DFT results

| crystal | case | functional | remark | C_Q(²H) [MHz] | EFG asymmetry parameter η |
|---|---|---|---|---|---|
| amorphous In-Ga-Zn-O (In:Ga:Zn = 2:1:2) | H atom (neighbours Zn at 1.54 Å (which has 3 O), Zn at 1.94 Å (4 O); nearest O at 2.48 and 2.51 Å) at interstitial H (charge -1; as H on metal; nearest metals Zn at 1.5 Å, Zn at 1.9 Å, Zn at 2.3 Å, In at 2.7 Å and Zn at 3.3 Å) | HSE06 on r²SCAN geometries | such values missed their lab check, which had only other elements; a learned potential made the glass; usually not the lowest form at this charge; includes a lasting rearrangement of the glass | 0.070 | 0.24 |
| a-InGaZnO4 (cooling rate 3 K/ps) | H atom (neighbours Zn at 1.73 Å (which has 3 O), Ga at 1.78 Å (4 O); nearest O at 2.46 and 2.49 Å) at interstitial H (charge -1; as H on metal; nearest metals Zn at 1.7 Å, Ga at 1.8 Å, Ga at 3.0 Å, Zn at 3.3 Å and Ga at 3.3 Å) | DFT (r2SCAN) | such values missed their lab check, which had only other elements; a learned potential made the glass; usually not the lowest form at this charge; includes a lasting rearrangement of the glass | 0.062 | 0.22 |
| amorphous In-Ga-Zn-O (In:Ga:Zn = 3:2:1) | H atom (neighbours In at 1.93 Å (which has 5 O), In at 1.97 Å (5 O); nearest O at 2.66 and 2.67 Å) at an O vacancy holding one H (charge +1; as H on metal; the missing O was bonded to 2 In and 2 Ga; nearest metals Ga at 2.1 Å, In at 2.2 Å, In at 2.2 Å, Ga at 2.4 Å and In at 3.5 Å) | DFT (r2SCAN) | such values missed their lab check, which had only other elements; a learned potential made the glass; the sign means little, as η is near 1 | 0.031 | 0.89 |
| amorphous In-Ga-Zn-O (In:Ga:Zn = 2:3:1) | H atom (neighbours Ga at 1.69 Å (which has 4 O), In at 1.93 Å (5 O); nearest O at 2.55 and 2.64 Å) at an O vacancy holding one H (charge -1; as H on metal; the missing O was bonded to 1 In and 2 Ga; nearest metals Ga at 2.0 Å, In at 2.1 Å, Ga at 2.2 Å, Ga at 2.6 Å and Ga at 3.4 Å) | HSE06 on r²SCAN geometries | such values missed their lab check, which had only other elements; a learned potential made the glass; it may ionize in a larger cell; metals trap two of the electrons, and in HSE06 such forms are almost never as stable as charge +1 | 0.073 | 0.19 |
| amorphous In2O3 (a-In2O3) | H atom (neighbours In at 1.89 Å (which has 5 O), In at 1.90 Å (4 O); nearest O at 2.42 and 2.44 Å) at interstitial H (charge -1; as H on metal; nearest metals In at 1.9 Å, In at 1.9 Å, In at 2.6 Å, In at 2.6 Å and In at 3.8 Å) | DFT (r2SCAN) | such values missed their lab check, which had only other elements; a learned potential made the glass; usually not the lowest form at this charge | 0.045 | 0.48 |
| amorphous In-Ga-Zn-O (In:Ga:Zn = 3:1:1) | H atom (neighbours In at 1.75 Å (which has 4 O), Ga at 1.83 Å (4 O); nearest O at 2.38 and 2.44 Å) at an O vacancy holding two H (charge 0; as two H on metals; the missing O was bonded to 1 In and 3 Zn; nearest metals Zn at 1.9 Å, Zn at 2.1 Å, In at 2.1 Å, Zn at 2.8 Å and Zn at 3.3 Å) | HSE06 on r²SCAN geometries | such values missed their lab check, which had only other elements; a learned potential made the glass | 0.078 | 0.17 |
| amorphous In-Ga-Zn-O (In:Ga:Zn = 2:1:1) | H atom (neighbours In at 1.88 Å (which has 4 O), In at 2.19 Å (5 O); nearest O at 2.73 and 2.89 Å) at an O vacancy holding one H (charge +1; as H on metal; the missing O was bonded to 4 In; nearest metals In at 2.0 Å, In at 2.3 Å, In at 2.5 Å, In at 2.7 Å and In at 3.6 Å) | LAK on r²SCAN geometries | such values missed their lab check, which had only other elements; a learned potential made the glass | 0.044 | 0.35 |
| amorphous Ga2O3 | H atom (neighbours Ga at 1.66 Å (which has 2 O), Ga at 1.86 Å (4 O); nearest O at 2.31 and 2.52 Å) at an O vacancy holding one H (charge -1; as H on metal; the missing O was bonded to 4 Ga; nearest metals Ga at 1.9 Å, Ga at 2.1 Å, Ga at 2.2 Å, Ga at 2.3 Å and Ga at 3.2 Å) | LAK on r²SCAN geometries | such values missed their lab check, which had only other elements; a learned potential made the glass; metals trap two of the electrons, and in HSE06 such forms are almost never as stable as charge +1 | 0.059 | 0.56 |